Simulation summary

- hcp Cd (space group P6_3/mmc, No. 194): r2SCAN density of states within about 0.4 eV of the Fermi level 0.237 states/eV per atom
- InYN2 (space group P4/mmm, No. 123): rev-vdW-DF2 density of states within about 0.4 eV of the Fermi level 0.046 states/eV per atom
- HfTiNbN3 (space group Imm2), neutral N vacancy (site 2 of 3), 30-atom cell: PBEsol density of states within about 0.4 eV of the Fermi level 0.410 states/eV per atom
- Ti2TaNbAl12 (space group Pmmm), neutral Ta-on-Ti antisite, 32-atom cell: r2SCAN density of states within about 0.4 eV of the Fermi level 0.260 states/eV per atom
- Mg4P2Se (space group P4/mmm): PBE density of states within about 0.4 eV of the Fermi level 0.402 states/eV per atom
- Al2CuNi (space group P4/mmm, No. 123), Ag_Cu defect, 25% Ag: r2SCAN density of states within about 0.4 eV of the Fermi level 0.233 states/eV per atom
- Ti8Si5Ge3 (space group P2/m): PBE density of states within about 0.4 eV of the Fermi level 0.570 states/eV per atom
- AlGa5Ru6 (space group Pmmm, No. 47), Cu_Ru defect (next to 8 Ga), 16.7% Cu: revPBE (remark: doubtful) density of states within about 0.4 eV of the Fermi level 0.503 states/eV per atom